DFT results

Task: estimate the PET-OMat-S (machine-learned potential) result for Pt2S8SnZr (No. 12).
Answer: bulk modulus K 39 GPa